First-principles data

Formula & Space group & Case & Functional & Result \\
\hline
(100)-oriented strontium lanthanum gallate surface & I4mm, no. 107 & 5.8-Å-thick slab & HSE12 & computed E$_g$^dir 4.008 eV \\
SbVO$_4$ & I4$_1$/a, no. 88 & - & r2SCAN+rVV10 & average electron effective mass 0.87 m₀ \\